Calculated properties

Compound  System  Theory  Remark  Result
substitutional As at a Si dangling-bond site with two C and one N back bonds near the nitrided SiO2/4H-SiC(11-20) interface  0.7 Å into the 4H-SiC from interface 2  HSE06  one site in one model; not checked against measurements  passivation reaction energy (negative if exothermic) exchanging atoms with grey As and Si (Fermi level at mid-gap of 4H-SiC) 0.28 eV
N_3≡As configuration, As substituting for the dangling-bond Si, near the interface of Si3N4 on the polar Al0.25Ga0.75N faces  5.1 Å into the amorphous Si3N4 from interface 2, the N face, (000-1), of Al0.25Ga0.75N against Si3N4  r²SCAN  one site in one model; not checked against measurements  passivation reaction energy (negative if exothermic) exchanging atoms with grey As and Si (Fermi level at mid-gap of Al0.25Ga0.75N) 1.01 eV